Computed values

Formula & Symmetry & System & Functional & Remark & Result \\
\hline
Ca3Mo2O7 & Cc & - & Boltzmann equation in r2SCAN+U & without scattering by spins & lattice thermal conductivity anisotropy κ$_{max}$/κ$_{min}$ at 300 K (r2SCAN+U, BTE) 1.30; lattice thermal conductivity along the least conductive direction at 300 K (BTE, r2SCAN+U) 4.29 W m-1 K-1; average κ$_{lat}$ (r2SCAN+U, 300 K) 4.97 W m-1 K-1 \\
cubic GeTe (germanium telluride) & P2$_{1}$3 & - & DFT-HSE06 & - & computed direct band gap 0.53 eV \\
rhombohedral GdB$_{3}$O$_{6}$ (gadolinium metaborate) & R3c & - & DFT-r2SCAN & - & largest atomic magnetic moment 6.86 μ_B; saturation magnetisation μ_0M_s 0.00 T; energy advantage of parallel spin alignment over the best alternative arrangement -1.4 meV per magnetic atom \\
orthorhombic CaPbCu$_{2}$SnTe$_{4}$(100) slab & F222 & - & r2SCAN+rVV10 & - & surface formation energy 0.42 J/m^2 \\
trigonal Lu$_{2}$ZrN$_{3}$ & P-3m1 & - & DFT-r2SCAN & - & energy width ΔE of the transparent range above the lowest plasmon resonance 0.42 eV; photon-energy span of the hyperbolic band 0.16 eV; metric chroma (C*) 30; CIE 1976 lightness (L*) 42; a* 26; CIE b* -14 \\
Na2W2O7 & Pnma & - & DD-r2SCANH with spin-orbit coupling & - & computed energy band gap 4.33 eV \\
trigonal MgAlPS & P3m1 & temperature: 300 & DFT-HSE06 & - & κ$_{L}$ along the highest-κ$_{L}$ direction (BTE, HSE06, 300 K) 44.91 W m-1 K-1; average isotopically pure lattice thermal conductivity at 300 K (BTE, HSE06) 41.70 W m-1 K-1; Γ$_{4ph}$/Γ$_{total}$ of heat-carrying modes (300 K, BTE, HSE06) 10.8 %; phonon mean free path at 50% cumulative lattice thermal conductivity at 300 K (BTE, HSE06) 91.0 nm; a-axis lattice thermal conductivity at 300 K (BTE, HSE06) 44.91 W m-1 K-1; HSE06-BTE κ$_{l}$ ∥ b at 300 K 44.91 W m-1 K-1 \\
chalcopyrite BeSiAs2 & I-42d & - & DFT-r2SCAN & - & cell volume per atom 18.9 Å^3/atom \\
orthorhombic MgBeS$_{2}$ & Pna2$_{1}$ & - & DFT-r2SCAN & - & crystallographic density D$_{x}$ 2.22 g/cm3; energy above the convex hull of competing phases 55 meV/atom; cohesion energy 4.25 eV per atom \\
tetragonal BaCu$_{2}$Zn$_{9}$ & I4$_{1}$/amd & - & DFT-r2SCAN & - & ΔE$_{f}$ -0.20 eV per atom \\
orthorhombic MnAs$_{2}$ & I2$_{1}$2$_{1}$2$_{1}$ & - & DFT-r2SCAN & - & ΔE$_{f}$ -0.15 eV per atom \\
orthorhombic Ti$_{3}$SnO$_{8}$ & Immm & - & r2SCAN with the gap of HSE06, with independent particles & - & imaginary part of the film's refractive index at 633 nm 0.00; film refractive index at 633 nm 2.39 \\
monoclinic Li$_{3}$GaF$_{6}$ (lithium hexafluorogallate) & P2$_{1}$/c & - & r2SCAN+D4 & - & computed energy band gap 7.81 eV \\
monoclinic Sc$_{5}$HfTi$_{2}$N$_{8}$ & P2/m & - & DFT-r2SCAN & - & energy width ΔE of the transparent range above the lowest plasmon resonance 0.00 eV; photon-energy span of the hyperbolic band 0.09 eV; metric chroma (C*) 12; CIE 1976 lightness (L*) 44; a* 11; CIE b* -5 \\
Ba4HfTi3O12 & R3m & - & DFT-r2SCAN & - & max. k_t² 11.5 %; maximum longitudinal piezoelectric coefficient d$_{33}$ 18.6 pC/N; largest e$_{33}$ over all crystal orientations 2.95 C/m2; highest e$_{31}$,f of a substrate-clamped film 1.98 C/m2; maximum longitudinal piezoelectric voltage coefficient 50.1 mV m/N; maximum energy harvesting figure of merit e$_{31}$,f²/ε 10.0 GPa \\
orthorhombic Li$_{2}$O (lithium oxide) & Pnma & (100) face & DFT-r2SCAN & - & surface formation energy 0.81 J/m^2 \\
triclinic K$_{4}$ZnSeS$_{2}$(001) slab & P-1 & - & DFT-r2SCAN & - & surface formation energy 0.19 J/m^2 \\
orthorhombic Cs$_{2}$Co$_{3}$NbS$_{4}$ & C222 & wavelength: 633, thickness: 10 & DFT-r2SCAN & - & minimum ħω_p over polarizations 0.00 eV; plasma frequency anisotropy ω$_{p}$,mid/ω$_{p}$,max along the principal axes 0.99; optical reflectance for 633 nm light 33 %; −ε$_{1}$/ε$_{2}$ at 633 nm 0.00; CIE 1976 lightness (L*) 63; a* 2 \\
rhombohedral NiHfO$_{3}$ & R3c & - & r2SCAN+U & - & largest atomic magnetic moment 1.68 μ_B; saturation magnetisation μ_0M_s 0.00 T; energy advantage of parallel spin alignment over the best alternative arrangement -16 meV per magnetic atom \\
monoclinic GeSb (germanium antimonide) & C2/m & carriers: holes, per-atom: 0.1 & DFT-r2SCAN & - & SC transition temperature (r2SCAN, hole-doped, 0.1 h⁺/atom) 0.2 K; T$_{c}$ (anisotropic, r2SCAN, 0.1 holes/atom) 0.4 K; EPC constant λ at a p-type doping level of 0.1 holes/atom (r2SCAN) 0.38; r2SCAN logarithmically averaged phonon energy ħω_log at a doping of 0.1 holes per atom 8.7 meV \\
LiBSe2 & I-42d & - & r2SCAN+rVV10 & - & cell volume per atom 17.6 Å^3/atom \\
NaAu2Tl & Pmma & - & DFT-r2SCAN & - & magnetic moment per atom 0.00 μB/atom \\
rhombohedral FeGaRh$_{2}$O$_{6}$ & R3 & - & r2SCAN+U & - & shear elastic modulus 91 GPa; elastic modulus (E) 242 GPa \\
cubic Ba$_{2}$GdSbO$_{6}$ & Fm-3m & - & DFT-r2SCAN & - & shear elastic modulus 80 GPa; elastic modulus (E) 202 GPa \\